Calculated properties

Compound	Symmetry	System	Method	Single-grain lattice thermal conductivity κl (a axis, 100 nm grain) [W/m-K]	Lattice thermal conductivity along the b axis within a single 100 nm grain [W/m-K]	Intragranular κ_lat along the c axis (grain size 100 nm) [W/m-K]
SrAs2O6	P-31m	at 300 K	DFT-r2SCAN	12	12	4.2